DFT results

An O atom (bonded to 2 In and 2 Zn; 3.72 Å from the defect) at an O vacancy holding one H (charge +1; as H on metal; the missing O was bonded to 2 In and 2 Zn; nearest metals Zn at 1.9 Å, Zn at 2.0 Å, In at 2.2 Å, In at 2.4 Å and Ga at 3.3 Å) in amorphous indium gallium zinc oxide with an atomic ratio of In:Ga:Zn = 5:1:3 was studied in HSE06 on r2SCAN geometries (remark: such values missed their lab check; a learned potential made the glass), where its nuclear quadrupole coupling constant C_Q of ¹⁷O equals -1.85 MHz.
Within LAK on r2SCAN geometries, an O atom (neighbours Ga at 1.84 Å (which has 4 O), In at 2.12 Å (4 O), In at 2.18 Å (5 O); 3.22 Å from the defect) at an O vacancy with one H 2.3 Å away (charge 0; as H on metal; the missing O was bonded to 4 In; the metals nearest to the vacant site are In at 1.9 Å, In at 2.3 Å, In at 2.6 Å, In at 2.8 Å and In at 3.5 Å) in amorphous indium gallium zinc oxide with an atomic ratio of In:Ga:Zn = 2:1:1 (remark: a learned potential made the glass; this form is never the stable one in HSE06) is found to have a s contribution to the local spin moment in the PAW sphere of 0.007 electrons and a p-electron spin moment of the atom within its PAW sphere of 0.055 electrons.